r2SCAN+rVV10 gives a top In atom (originally bonded to 6 F) carrying 1 acnac (the surface has 1 F fewer; acnac = 4-iminopent-2-en-2-olate) on InF3(01-12) (1.17 nm² cell) a Bader charge of the In atom of 2.20 e, a total Bader charge of the ligands of -0.52 e, an outward displacement Δz of the indium atom of -0.01 Å, a minimum bond length of the In atom to the surface of 2.05 Å and a CN of In to the surface (remaining bonds, excluding ligands) of 5.